With PBEsol (partly with r2SCAN force constants) + T-matrix and Boltzmann transport, we obtain for a substitutional Y impurity at the Ga site in α-gallia in R-3c, no. 167 (neutral defects, 1 × 10²⁰ cm⁻³, 300 K, RTA) (remark: the same calculation in r2SCAN missed its lab check) an upper cutoff frequency for 50% of the cumulative phonon thermal conductivity of 2.4 THz and a phonon MFP Λ at κ_cum/κL = 50% of 57 nm.
Calculations on In on Y's site in YAG (Y3Al5O12) in Ia-3d (with the pure elements as reservoirs) with hybrid DFT (HSE06) (remark: a hybrid suits this metal reservoir poorly; not checked against measurements) yield a formation energy for EF in the middle of the band gap of 6.04 eV, a defect charge state q (EF at midgap) of 0.00 e, a defect formation energy at the valence band maximum (q = +2) of 5.09 eV and a defect formation energy at the valence band maximum (q = 0) of 6.04 eV.
With rev-vdW-DF2, we obtain for a bilayer of WSSe (S-W-Se from the bottom) on WSSe (Se-W-S from the bottom) in AbA CbC stacking (site letters run upward through the stack, cations lowercase and anions uppercase) (remark: not checked against measurements) an interlayer shear mode of rigid layers of 13.8 1/cm and a LB mode frequency (rigid-layer approximation) of 25.7 1/cm.
With PBEsol on HSE06 geometries, we obtain for Ge on N's site in beta-Si3N4 in P63/m (charge 0, spin 1/2, on the N site with 3 Si at a mean 1.73 Å, about C3h symmetry, nucleus: Si with 3 N at 1.71 to 1.73 Å and 1 Ge at 2.14 Å, 2.14 Å from the atom with the most spin, mean of 3 alike) (remark: this charge is never the stable one) a ∫(ρ↑ − ρ↓) dV over the atom's Voronoi cell of 0.034 electrons.
With PBE0-D3(BJ) on r2SCAN+rVV10 geometries, we obtain for the reaction Si-O + HCl → Si-Cl + H-O of one molecule with one Si-O bond in Si₂₂C₂₂O₃₃H₆₆ supercell representing low-k OSG (SiCOH) with one terminal methyl per Si (at one 1.64 Å bond picked for a low transition state, with the attacked Si bonded to O at 1.62, O at 1.64, O at 1.65 and C at 1.84 Å, and the leaving O to 2 Si at an angle of 127° to the bond) (remark: barely checked against measurements; the glass is a bond-switching model; probably about 0.2 eV too low, to judge by coupled cluster on molecules) a transition-state energy relative to the gas-phase molecule and pristine glass of 0.81 eV and an activation barrier ΔE‡ referenced to the molecule's most stable precursor state at the bond of 1.30 eV.
Calculations on interstitial H in amorphous Ga-Zn oxide (Ga:Zn = 2:1) (168-atom sample no. 3) with DD-PBE0 (remark: a learned potential made the glass; not checked against measurements) yield a (+1/-1) transition level below the conduction band minimum (most stable site for each charge state, hydride only for charge -1) of 0.19 eV and an E_CBM − ε(+1/-1), each charge state in its own ground-state site of 0.33 eV.
Calculations on P on Os's site at the I2 stacking fault on (0001) in Os in P63/mmc with DFT (r2SCAN) (remark: not checked against measurements; the reference site may not be converged; a lower structure may be missing) yield an E_seg at the site nearest the fault plane, negative for binding of -0.597 eV.
Calculations on the gas-phase dissociation TiCp2Cl2 → TiCpCl2 + Cp with PBE0-D3(BJ)//ωB97X-D3(BJ) (remark: not checked against measurements) yield a bond cleavage energy at 0 K of 2.24 eV.
With DFT (r2SCAN), we obtain for wurtzite-structure GaN containing 8.33 at.% calcium and 8.33 at.% hafnium relative to total cations ((0001) film, in-plane biaxial strain -2%, a single quasi-random Ga₄₀Ca₄Hf₄N₄₈ configuration) (remark: not checked against measurements) a piezoelectrically stiffened longitudinal sound velocity along the c axis of 7.30 km s⁻¹.
With harmonic transition-state theory on rev-vdW-DF2, we obtain for *CH₂ → *CH + *H over Rh(211) (remark: this method missed its lab check on barriers) a log10 of the forward rate constant in s⁻¹ at 200 °C of 11.4, a log10 of the forward rate constant in s⁻¹ at 300 °C of 11.6, a log10 of the forward rate constant in s⁻¹ at 400 °C of 11.8 and a log10(k_rev/s⁻¹) at 300 °C, per site at unit coverages of 6.1.
Calculations on the solution-phase reaction HF + [Ge(OH)₆]²⁻ → H₂O + [GeF(OH)₅]²⁻ (solvent: water) with ωB97M-V/C-PCM//B3LYP-D4 with no outer waters (remark: not checked against measurements, and ωB97M-V/SMD's mean absolute error on binding constants is 8.1 log units) yield a common logarithm of the reaction equilibrium constant at 25 °C of 12.6.
With binary-encounter-Bethe (BEB) theory on Hartree-Fock orbitals with an ωB97M-V threshold, we obtain for gaseous ZnEt(OiPr) (name: ethyl(isopropoxo)zinc) (remark: not checked against measurements) a maximum total ionisation cross section by electron impact of 17.5 Å² and an energy of the electron-impact ionisation cross-section maximum of 81 eV.
Calculations on the W + Pb system (two neutral atoms in free space) (different orbitals for different spins, lowest state found) with scalar-relativistic Hartree-Fock (remark: unlike r2SCAN's) yield a net number of unpaired spins at a separation of 1.6 Å of 4 and a net number of unpaired spins at a separation of 2.6 Å of 8.
Calculations on the etch step CH3F(g) → CH3 (on 1 O) + F (on 2 Zn) (CH3F breaking its C-F bond) on bare (10-10)-oriented wurtzite ZnO surface (in-plane cell area of 1.34 nm²) with r2SCAN+rVV10 yield a zero-point vibrational energy (ZPVE) correction to the barrier height from the adsorbed state of -0.06 eV, a transition-state ZPVE relative to that of the separated reactants of -0.03 eV, a ΔE_ZPE of adsorption into the pre-reaction state of 0.03 eV and a ΔE_ZPE for forming the product from the separated reactants of 0.04 eV.
Calculations on the rutile phase of TiO₂ (P1 structure, (101) film constrained to the WO₂ lattice, directions refer to the ideal rutile cell, single-domain response at fixed strain and 0 K) with r2SCAN+rVV10 with PBEsol's Born charges and ε∞ (remark: this method missed its lab check; r2SCAN+rVV10 missed a lab check of how strain shifts anatase's soft mode; undoped rutile TiO2 comes out much too soft) yield an out-of-plane induced polarization at 1 MV/cm (softer sense) of 9.03 μC cm⁻² and an out-of-plane Wst at 1 MV/cm (softer field polarity) of 4.53 J/cm³.
Calculations on an ordered monolayer of the alcohol C18H38O (R-OH → RO* + ½ H2, R = octadecyl) on bare Mo(110) with r2SCAN+rVV10 on rev-vdW-DF2 geometries (remark: not checked against measurements; a small difference, which magnifies errors) yield a reaction energy per additional molecule as coverage goes from 3.58 to 4.09 nm⁻² (negative if favourable) of -2.8 eV and a reaction energy per additional molecule as coverage goes from 4.09 to 4.77 nm⁻² (negative if favourable) of -3.0 eV.
Calculations on the YBr(NH₂)⁺ + Br + 2e⁻ channel in electron ionization of gaseous YBr₂(NH₂) with B2GP-PLYP-D3(BJ)//ωB97X-D3(BJ) (remark: not checked against measurements) yield a 0 K thermochemical limit for the reaction of 10.76 eV.
Calculations on the decomposition of adsorbed RuO(acac) to adsorbed Ru(acac) and an adsorbed O atom on Ru(0001) (acac: acetylacetonate) with optB88-vdW//rev-vdW-DF2 (remark: this method puts whole depositions too far uphill) yield a reaction energy relative to isolated adsorbed species, without coadsorbate interactions of -0.33 eV.
Calculations on an O atom (bonded to 1 Ga and 2 Zn; 2.82 Å from the defect) at an O vacancy (charge 0; the missing O was bonded to 3 Ga; nearest metals Ga at 1.4 Å, Ga at 1.7 Å, Ga at 2.1 Å, Ga at 3.5 Å and Ga at 3.5 Å) in a-InGaZnO (In:Ga:Zn = 1:3:2) with LAK on r2SCAN geometries (remark: such values missed their lab check; a learned potential made the glass) yield a ¹⁷O quadrupolar coupling constant C_Q of 5.15 MHz.
Calculations on Sc-doped wurtzite GaN with Sc on 25% of cation sites, confined to alternate (0001) planes (no applied stress or strain, Ga₃₆Sc₁₂N₄₈ cell, mono-domain) with DFT (r2SCAN) (remark: not checked against measurements) yield an elastic constant C11 of 302 GPa, an elastic constant C12 of 129 GPa, an elastic constant C13 of 113 GPa, an elastic constant C33 of 291 GPa and an elastic constant C44 of 74 GPa.
Calculations on the reaction H2O(g) → OH* + H* (dissociative adsorption; OH goes to the In atom and H to the P atom) at two top atoms that surface each other across a trough (bare In and bare P) on bare (110) face of InP (simulation cell of area 1.47 nm²) with HSE06-D3(BJ)//r2SCAN+rVV10 (remark: r2SCAN+rVV10 missed its lab check on barriers) yield an Ea (from the adsorbed state) of 0.98 eV, an ETS relative to the separated reactants of 0.05 eV and a reverse activation barrier Ea,r of 0.20 eV.
With LC-ωPBE-D3(BJ)/SMD//B3LYP-D4, we obtain for aqueous-phase H₂O₂ oxidation of the Ge-H bond in the GeH₂(GeH₃)-H cluster model of Ge (concerted oxidation with 3 additional explicit waters, etchant concentration 1 mol L⁻¹) (remark: this method missed its lab check) a ΔG of the reactant complex vs. separated reactants (25 °C) of 27.9 kJ mol⁻¹, a Gibbs free energy of activation relative to the separated reactants at 25 °C (Ge–O and H–O forming, Ge–H and O–O breaking, 4 H transferred) of 191.4 kJ mol⁻¹ and a ΔGPC relative to isolated reactants (T = 25 °C) of -337.2 kJ mol⁻¹.
With r2SCAN on r2SCAN+rVV10 geometries, we obtain for a vacancy of O at the 180° domain wall on (010) in polar orthorhombic (Pca21) Hf0.5Zr0.5O2 (with the tetragonal pattern reversed and the polar layers in register, which is locally Pbca, cations ordered in planes that alternate along c, at +1% biaxial strain across the polar axis, charge +2, defect at (0.25, 0.25, 0.25) of the non-polar parent's cell, 4-fold O site, one defect per 53 Å² of wall, wall moving with oxygen crossing the cation plane) (remark: not checked against measurements) an Eb of the pristine domain wall (same wall area) of 0.820 eV.
With DFT (r2SCAN), we obtain for Co replacing Ti at the (011) twin boundary of C54-type TiSi₂ (areal solute density 3.53 atoms/nm², lattice parameters ordered a < b < c) (remark: the solute's site lies off the boundary plane) a minimum Co-Si distance of 2.39 Å, a Bader charge of the Co solute of -0.24 e and a segregation-induced normal expansion of the grain boundary, relative to the undecorated boundary of -0.12 Å.